Computed values

RhPd3PtZn5 (R3m) | DFT (r2SCAN) | formation energy: -0.59 eV per atom
LiCo2O4 (C2/c) | r2SCAN+U+rVV10 | volume: 8.9 Å³ per atom
rock-salt SrS (Fm-3m) | r2SCAN+rVV10 | density: 3.65 g/cm³ | cohesive energy: 5.00 eV/atom [measured: density = 3.7 g/cm³ (cubic, 288 K), cohesive energy = 910 kJ/mol (heats of formation)]
NaMn2AsTe (P2/m) | r2SCAN+rVV10 | density: 4.64 g/cm³ | energy above competing phases: 36 meV/atom | cohesive energy: 3.36 eV/atom